First-principles data

| Compound | Space group | Case | Functional | Remark | Result |
|---|---|---|---|---|---|
| monoclinic ZrO2 | P21/c | Tc on Zr's site, net spin 1 μB at charge -2 and 2 μB at charge -3 | DFT-HSE06 | the spin is unsure; a lower electronic state was found; one charge is never the lowest (negative U); such values missed their lab check | reorganisation energy λ for q = -2, starting at the q = -3 equilibrium geometry 1.78 eV |
| 4H-SiC | P6_3mc | Ga_{Si}-V_{Si} associate, on a hexagonal Si lattice site and a quasi-cubic Si lattice site, respectively, total spin moment 3 μB in the -2 charge state and 2 μB in the -3 charge state | HISS | the spin is unsure; the pair isn't bound at some charges; such values missed their lab check | reorganisation energy λ for q = -2, starting at the q = -3 equilibrium geometry 0.40 eV; Huang–Rhys factor in charge state -2, starting from the geometry of charge state -3 5.4; effective phonon energy ħΩ in charge state -2, along the -2/-3 configuration coordinate 67 meV; reorganisation energy λ for q = -3, starting at the q = -2 equilibrium geometry 0.41 eV; Huang–Rhys factor in charge state -3, starting from the geometry of charge state -2 5.2; effective phonon energy ħΩ in charge state -3, along the -2/-3 configuration coordinate 71 meV |